First-principles data

Calculations on SnSiO₃ [R-3] with DFT-HSE06 yield a calculated minimum direct band gap of 4.36 eV and a theoretical density of 4.33 g/cm3.